Calculated properties

Crystal & System & Theory & Remark & Result \\
\hline
bare Ru(0001) & TaCl5 adsorbed on a full inhibitor layer of (dimethylamino)trimethylsilane (bound by SiMe3(NMe2) → SiC5H14N* + ½ H2; 1.9 per nm²), less one molecule per cell,, 1.57 nm² cell & transition-state theory on rev-vdW-DF2//r²SCAN+rVV10 & not checked against measurements; with estimated vibrations & Arrhenius E$_a$ for molecular desorption at 400 °C 3.62 eV; base-10 logarithm of the rate constant for desorption of the intact molecule in s⁻¹ at 250 °C -16.9; base-10 logarithm of the rate constant for desorption of the intact molecule in s⁻¹ at 400 °C -9.1; base-10 logarithm of the rate constant for desorption of the intact molecule in s⁻¹ at 550 °C -4.2 \\
chlorinated monoclinic HfO2(-111), with 2.3 terminal Cl and 6.9 bridging Cl per nm² & aniline adsorbed, 1.31 nm² cell & transition-state theory on HSE06-D3(BJ)//r²SCAN+rVV10 & not checked against measurements; includes the strain of a crowded layer & Arrhenius E$_a$ for molecular desorption at 250 °C 0.64 eV; base-10 logarithm of the rate constant for desorption of the intact molecule in s⁻¹ at 150 °C 9.5; base-10 logarithm of the rate constant for desorption of the intact molecule in s⁻¹ at 250 °C 11.0; base-10 logarithm of the rate constant for desorption of the intact molecule in s⁻¹ at 350 °C 12.0; base-10 logarithm of the rate constant for desorption of the intact molecule in s⁻¹ at 450 °C 12.6 \\
a-SiO$_2$ with an OH site density of 4.1 sites/nm² & dicobalt hexacarbonyl tert-butylacetylene adsorbed on a full inhibitor layer of (dimethylamino)trimethylsilane (bound by SiMe3(NMe2) + H* → SiC3H9* + C2H7N; 2.8 per nm²), less one molecule per cell,, lateral cell area: 1.45 nm² & transition-state theory on rev-vdW-DF2//r²SCAN+rVV10 & not checked against measurements; one patch of a glass that a learned potential made; the slab has a lower form; with estimated vibrations & Arrhenius E$_a$ for molecular desorption at 250 °C 0.67 eV; base-10 logarithm of the rate constant for desorption of the intact molecule in s⁻¹ at 150 °C 10.9; base-10 logarithm of the rate constant for desorption of the intact molecule in s⁻¹ at 250 °C 12.4 \\
clean (110) facet of W & bis(acetylacetonato)dioxomolybdenum adsorbed on a full inhibitor layer of butanethiol (bound by BuSH → C4H9S* + ½ H2; 6.1 per nm²), less one molecule per cell,, lateral cell area: 1.48 nm² & transition-state theory on rev-vdW-DF2//r²SCAN+rVV10 & not checked against measurements; the reference layer relaxed to a lower form; with estimated vibrations & Arrhenius E$_a$ for molecular desorption at 250 °C 0.69 eV; base-10 logarithm of the rate constant for desorption of the intact molecule in s⁻¹ at 150 °C 10.3; base-10 logarithm of the rate constant for desorption of the intact molecule in s⁻¹ at 250 °C 11.9; base-10 logarithm of the rate constant for desorption of the intact molecule in s⁻¹ at 350 °C 13.0 \\
bare (100) face of TiN & MoCl5 adsorbed on a full inhibitor layer of phenol (bound by phenol → C6H5O* + ½ H2; 5.6 per nm²), lateral cell area: 1.78 nm² & transition-state theory on optB88-vdW//r²SCAN+rVV10 & not checked against measurements; its electronic state is in doubt; the adsorbed precursor is ionized, so this holds only at about one per cell; with estimated vibrations & Arrhenius E$_a$ for molecular desorption at 400 °C 1.14 eV; base-10 logarithm of the rate constant for desorption of the intact molecule in s⁻¹ at 250 °C 5.8; base-10 logarithm of the rate constant for desorption of the intact molecule in s⁻¹ at 400 °C 8.3; base-10 logarithm of the rate constant for desorption of the intact molecule in s⁻¹ at 550 °C 9.9 \\
a-Al$_2$O$_3$ with an OH site density of 7.2 sites/nm² & MoCl5 adsorbed on a full inhibitor layer of trimethoxy(phenyl)silane (bound by SiPh(OMe)3 + H* → SiC8H11O2* + CH4O; 1.8 per nm²), lateral cell area: 1.11 nm² & transition-state theory on rev-vdW-DF2//r²SCAN+rVV10 & not checked against measurements; one patch of a glass that a learned potential made; the slab has a lower form; with estimated vibrations & Arrhenius E$_a$ for molecular desorption at 400 °C 0.78 eV; base-10 logarithm of the rate constant for desorption of the intact molecule in s⁻¹ at 250 °C 10.7; base-10 logarithm of the rate constant for desorption of the intact molecule in s⁻¹ at 400 °C 12.4 \\
amorphous MoO3 with 4.1 OH per nm² (a model of molybdenum's native oxide), carrying the product of O-H* + Ru(tmm)(CO)3 → O-Ru(CO)3(tmm·H)* & H2 adsorbed, 1.46 nm² cell & transition-state theory on optB88-vdW//r²SCAN+rVV10 & not checked against measurements; one patch of a glass that a learned potential made & Arrhenius E$_a$ for molecular desorption at 250 °C 0.12 eV; base-10 logarithm of the rate constant for desorption of the intact molecule in s⁻¹ at 150 °C 11.1; base-10 logarithm of the rate constant for desorption of the intact molecule in s⁻¹ at 250 °C 11.3; base-10 logarithm of the rate constant for desorption of the intact molecule in s⁻¹ at 350 °C 11.5; base-10 logarithm of the rate constant for desorption of the intact molecule in s⁻¹ at 450 °C 11.6 \\
amorphous Ta$_2$O$_5$ surface of 4.7 OH/nm² carrying the O-MoOCl$_3$* product of the MoOCl$_4$ step O-H* + MoOCl$_4$ → O-MoOCl$_3$* + HCl & H2 adsorbed, lateral cell area: 1.27 nm² & transition-state theory on optB88-vdW//r²SCAN+rVV10 & not checked against measurements; one patch of a glass that a learned potential made; the precursor's own reaction is doubtful; the slab has a lower form & Arrhenius E$_a$ for molecular desorption at 250 °C 0.01 eV; base-10 logarithm of the rate constant for desorption of the intact molecule in s⁻¹ at 150 °C 12.8; base-10 logarithm of the rate constant for desorption of the intact molecule in s⁻¹ at 250 °C 12.8; base-10 logarithm of the rate constant for desorption of the intact molecule in s⁻¹ at 350 °C 12.8; base-10 logarithm of the rate constant for desorption of the intact molecule in s⁻¹ at 450 °C 12.8 \\